Calculated properties

formula, symmetry, case, theory, lithium interstitial migration energy along the most favorable pathway [eV]
Fe₃CaO₅, Cmcm, "ion: Li, by: interstitial, directions: 1", "r2SCAN (on a learned potential's structures, which DFT didn't relax again where its forces were small, with any size correction from that potential's own relaxations)", 1.951
calcite-type indium(III) borate, R-3c, "ion: Li, by: interstitial, directions: 1", "r2SCAN (on a learned potential's structures, which DFT didn't relax again where its forces were small, with any size correction from that potential's own relaxations)", 0.953